DFT results

Crystal; Case; Functional; Remark; avg. bond length (stretching bonds) [Å]
(101) surface of α-cristobalite SiO2 with 4.9 Q³ silanols/nm²; "band of the O-H stretch of hydrogen-bonded OH bonded to Si (the higher in wavenumber of 2 such; one mode per cell) at the reacting site after the step O-H* + RuCpEt(CO)2 → O-Ru(C5H5)(CO)2* + C2H6, cell area 1.6 nm²"; rev-vdW-DF2; the product may have lower forms; 0.985